{"compound": "Mg3Pd2Ag3", "space_group": "P-62m", "system": "neutral Mg vacancy, 24-atom cell", "method": "HSE06 hybrid DFT", "electronic DOS in a window of about ±0.4 eV centered on the Fermi energy [states/eV per atom]": 0.269}
{"compound": "Ti3Ni13", "space_group": "P-6m2", "method": "HISS", "electronic DOS in a window of about ±0.4 eV centered on the Fermi energy [states/eV per atom]": 0.225, "spin polarization ratio near the Fermi energy [%]": -18.75, "highest spin magnetic moment among all atomic sites [μB]": 0.970}
{"compound": "LaMn2SiN", "space_group": "Cmcm", "method": "HSE06 hybrid DFT", "remark": "not the ground state", "electronic DOS in a window of about ±0.4 eV centered on the Fermi energy [states/eV per atom]": 0.315, "spin polarization ratio near the Fermi energy [%]": -1.04, "highest spin magnetic moment among all atomic sites [μB]": 3.042}
{"compound": "LaAg9Zn3", "space_group": "P-1", "system": "Pb incorporated on the Ag sublattice (10-fold site), substituted fraction x = 1/18", "method": "r2SCAN meta-GGA", "electronic DOS in a window of about ±0.4 eV centered on the Fermi energy [states/eV per atom]": 0.366}
{"compound": "Hf2ZrC2", "space_group": "R-3m", "method": "OFR2", "electronic DOS in a window of about ±0.4 eV centered on the Fermi energy [states/eV per atom]": 0.487}
{"compound": "L12 MnPt3", "space_group": "Pm-3m", "system": "Pd incorporated on the Mn sublattice, substituted fraction x = 1/8", "method": "DFT (PBEsol)", "electronic DOS in a window of about ±0.4 eV centered on the Fermi energy [states/eV per atom]": 0.999, "spin polarization ratio near the Fermi energy [%]": 28.87, "M_tot per cell [μB]": 28.89, "highest spin magnetic moment among all atomic sites [μB]": 3.778}
{"compound": "Ag5Cu4", "space_group": "R3", "method": "vdW-DF-C09", "electronic DOS in a window of about ±0.4 eV centered on the Fermi energy [states/eV per atom]": 0.279}
{"compound": "ZrTiWSi2", "space_group": "Cmmm", "method": "r2SCAN+rVV10", "electronic DOS in a window of about ±0.4 eV centered on the Fermi energy [states/eV per atom]": 0.388}
{"compound": "ZrTi5C6", "space_group": "C2/m", "system": "N incorporated on the C sublattice (site 1 of 2), substituted fraction x = 1/18", "method": "WC", "electronic DOS in a window of about ±0.4 eV centered on the Fermi energy [states/eV per atom]": 0.178}
{"compound": "SrCuO2", "space_group": "Cmcm", "system": "La substituting for Sr, 1 in 8", "method": "r2SCAN+SOC", "electronic DOS in a window of about ±0.4 eV centered on the Fermi energy [states/eV per atom]": 0.220}
{"compound": "Ag9ZnIn2", "space_group": "P4/mmm", "method": "OFR2", "electronic DOS in a window of about ±0.4 eV centered on the Fermi energy [states/eV per atom]": 0.294}
{"compound": "TiPt8", "space_group": "I4/mmm", "method": "optB86b-vdW", "electronic DOS in a window of about ±0.4 eV centered on the Fermi energy [states/eV per atom]": 0.843}
{"compound": "Hf3Ta2S3Se7", "space_group": "P3m1", "system": "I substituting for Se (site 4 of 7), 1 in 21", "method": "r2SCAN+D3(BJ)", "electronic DOS in a window of about ±0.4 eV centered on the Fermi energy [states/eV per atom]": 0.353}
{"compound": "Ti2CrRh", "space_group": "P4/mmm", "system": "neutral Cr vacancy, supercell size: 32 atoms", "method": "DFT (PBEsol)", "electronic DOS in a window of about ±0.4 eV centered on the Fermi energy [states/eV per atom]": 0.910}
{"compound": "TaWMoSi6", "space_group": "I4mm", "system": "neutral Si vacancy (next to 1 Mo, 5 Si and 4 W), supercell size: 36 atoms", "method": "HSE06 hybrid DFT", "electronic DOS in a window of about ±0.4 eV centered on the Fermi energy [states/eV per atom]": 0.246}
{"compound": "Ta2Co", "space_group": "I4/mcm", "system": "Zr incorporated on the Ta sublattice, substituted fraction x = 1/16", "method": "DFT (PBEsol)", "electronic DOS in a window of about ±0.4 eV centered on the Fermi energy [states/eV per atom]": 0.933}
{"compound": "YB2C", "space_group": "Pbam", "method": "MS-B86bl", "electronic DOS in a window of about ±0.4 eV centered on the Fermi energy [states/eV per atom]": 0.196}
{"compound": "Sc4Ga2CN", "space_group": "P-3m1", "system": "neutral N vacancy, supercell size: 32 atoms", "method": "vdW-DF2", "electronic DOS in a window of about ±0.4 eV centered on the Fermi energy [states/eV per atom]": 0.566}
{"compound": "Sr2AuZn4Al3", "space_group": "P-4m2", "system": "neutral Al vacancy (4-fold site), supercell size: 40 atoms", "method": "DFT (PBEsol)", "electronic DOS in a window of about ±0.4 eV centered on the Fermi energy [states/eV per atom]": 0.461}
{"compound": "Ti2RuZn", "space_group": "P4/mmm", "system": "neutral interstitial H, supercell size: 32 atoms", "method": "OFR2", "electronic DOS in a window of about ±0.4 eV centered on the Fermi energy [states/eV per atom]": 0.545}
{"compound": "ordered MgIn4.5Ga0.5", "space_group": "P4/mmm", "method": "r2SCAN meta-GGA", "electronic DOS in a window of about ±0.4 eV centered on the Fermi energy [states/eV per atom]": 0.390}
{"compound": "D022 vanadium trialuminide", "space_group": "I4/mmm", "system": "Pt incorporated on the Al sublattice (site 1 of 2), substituted fraction x = 1/27", "method": "HISS", "electronic DOS in a window of about ±0.4 eV centered on the Fermi energy [states/eV per atom]": 0.282}
{"compound": "TiSe2", "space_group": "C2/m", "system": "Ta substituting for Ti, 1 in 12", "method": "r2SCAN+D3(BJ)", "electronic DOS in a window of about ±0.4 eV centered on the Fermi energy [states/eV per atom]": 0.343}
{"compound": "HfTiNi2Si8", "space_group": "P1", "system": "neutral Si vacancy (site 1 of 8), supercell size: 36 atoms", "method": "DFT (PBEsol)", "remark": "doubtful: a label or description may not fit the structure that was computed", "electronic DOS in a window of about ±0.4 eV centered on the Fermi energy [states/eV per atom]": 0.398}